Calculated properties

In4AsP3 in P-43m, interstitial Cu, an ordered alloy by r2SCAN+rVV10 => Bader charge of the Cu atom (defect charge +1) 0.32 e
bare W(110), ZrCl4 adsorbed on a full inhibitor layer of aniline (bound by aniline → C6H6N* + ½ H2; 2.0 per nm²), 1.48 nm² cell, gas at 10 Pa by transition-state theory on rev-vdW-DF2//r2SCAN+rVV10 (remark: not checked against measurements; the reference layer relaxed to a lower form; with estimated vibrations) => log10 of the equilibrium fractional coverage by the intact molecule, ignoring reactions (250 °C) 0.0
gaseous Ta(SiH3)F4⁻, doublet, anion of: tetrafluoro(silyl)tantalum by ωB97X-D3(BJ) => zero-point energy 0.845 eV
bilayer of WSSe (Se-W-S from the bottom) on MoSSe (S-Mo-Se from the bottom) in AbA CaC stacking, stacking order: bottom → top, anions: uppercase, in-plane lattices: strained to match by optB86b-vdW (remark: not checked against measurements) => electrostatic potential step (vacuum above minus below) 94.9 mV, interlayer shear mode of rigid layers 16.8 cm-1, interlayer breathing mode of rigid layers 28.9 cm-1